DFT results

tetragonal (P42/nmc) HfO2 with Sc on 9.38% of the cation sites and V on 9.38% of the cation sites, stress-free, one quasi-random Hf26Sc3V3O64 cell by LDA (remark: not checked against measurements; the tetragonal cell is distorted, and is tetragonal only on average; the cell is held, and may deform if free) -> ε_∞ (mean) 5.47
tetragonal HfO2:Sc,P (P42/nmc, 6.25% Sc and 6.25% P relative to all cations), zero external stress, random alloy modelled by one Hf28Sc2P2O64 SQS by HSE06 (remark: not checked against measurements; the tetragonal cell is distorted, and is tetragonal only on average; the cell is held, and may deform if free) -> ε_∞ (mean) 4.30
tetragonal (P42/nmc) ZrO2 with Al on 3.12% of the cation sites and H on 1.56% of the anion sites, stress-free, one quasi-random Zr31AlO63H cell by PBEsol (remark: not checked against measurements) -> ε_∞ (mean) 5.55
tetragonal (P42/nmc) HfO2 with Ba on 6.25% of the cation sites and Ta on 12.5% of the cation sites, stress-free, one quasi-random Hf26Ta4Ba2O64 cell by r²SCAN (remark: not checked against measurements; the tetragonal cell is distorted, and is tetragonal only on average) -> ε_∞ (mean) 4.78
polar orthorhombic (Pca21) Hf0.5Zr0.5O2 with Tm on 6.25% of the cation sites and compensating vacancies on 1.56% of the O sites, stress-free, one quasi-random Hf15Zr15Tm2O63 cell by r2SCAN+rVV10 (remark: not checked against measurements) -> ε_∞ (mean) 4.82
P21/c monoclinic phase of Hf0.25Zr0.75O2 with Ca dopants at 6.25% of cation sites and charge-neutralizing O vacancies at 3.12% of sites, zero external stress, random alloy modelled by one Zr23Hf7Ca2O62 SQS by PBEsol (remark: not checked against measurements) -> ε_∞ (mean) 5.07
polar orthorhombic (Pca21) HfO2 with Al on 3.12% of the cation sites, Y on 3.12% of the cation sites and compensating vacancies on 1.56% of the O sites, stress-free, one quasi-random Hf30AlYO63 cell by PBEsol (remark: not checked against measurements) -> ε_∞ (mean) 5.02
tetragonal HfO2:Y,V (P42/nmc, 9.38% Y and 9.38% V relative to all cations), zero external stress, random alloy modelled by one Hf26Y3V3O64 SQS by PBEsol (remark: not checked against measurements; the tetragonal cell is distorted, and is tetragonal only on average; the cell is held, and may deform if free) -> ε_∞ (mean) 5.32